Simulation summary

rhombohedral intermetallic Nb₂RuCo₃ (No. 166) | PBEsol | density of states within about 0.4 eV of the Fermi energy 1.451 states/eV per atom
orthorhombic Ni₂BiSb (nickel bismuth antimonide) (No. 38) | PBEsol | calculated electronic band gap 0.00 eV